DFT results

amorphous Al2O3 with 7.2 OH per nm², H2O adsorbed on a full inhibitor layer of acetylacetone (enol) (bound by Hacac + OH* → C5H7O2* + H2O; 3.6 per nm²), 1.11 nm² cell
functional: r2SCAN+rVV10
remark: one patch of a glass that a learned potential made; the slab has a lower form
change in the cell's dipole moment on adsorption (positive if its positive end points outward): -0.03 e Å
zero-point correction to the adsorption energy: 0.11 eV